Calculated properties

r2SCAN predicts that the (110) surface of Nb5CN4 (space group I4/m) (14.8 Å film) has a work function φ of 3.11 eV.
vdW-DF predicts that the (110) cubic TiC surface (10.7 Å film) has a work function φ of 3.85 eV. Experimentally, it has a work function of 3.7 eV ((110) face).